Computed values

| crystal | symmetry | system | method | remark | isotropic ²⁷Al HFCC [MHz] | ²⁷Al anisotropic hyperfine constant b (A∥ = a + 2b) [MHz] |
|---|---|---|---|---|---|---|
| AlN | - | H interstitial paired with a Zr atom occupying an Al lattice site, charge +1, spin 1/2, about Cs symmetry, nucleus: Al with 4 N at 1.88 to 1.90 Å, 3.92 Å from the atom with the most spin, mean of 2 alike | hybrid DFT (HSE06) | this charge is never the stable one; the isotropic part lacks core polarization | 25.2 | 3.17 |
| α-Al<sub>2</sub>O<sub>3</sub> | R-3c | Ca atom occupying an Al lattice site paired with a C atom occupying an Al lattice site, charge +1, spin 1/2, about C1 symmetry, nucleus: Al with 6 O at 1.84 to 1.97 Å, 3.85 Å from the atom with the most spin | hybrid DFT (HSE06) | a lower, rearranged state exists; the isotropic part lacks core polarization | 11.1 | 3.61 |